Computed values

formula; case; functional; Pd–Se nearest-neighbour bond length for charge +1 [Å]
rhombohedral indium monoselenide; Pd_i; DD-RSH-CAM; 2.64